First-principles data

1. titanium carbide TiC (space group No. 225), W_{Ti} center, chemical-potential range limited by precipitation of the pure elements or by vacancies forming spontaneously, without other compounds as competing phases: r²SCAN (remark: not checked against measurements) solution energy of W under Ti-rich conditions, relative to bulk W -0.28 eV, solution energy of W under C-rich conditions, relative to bulk W -1.08 eV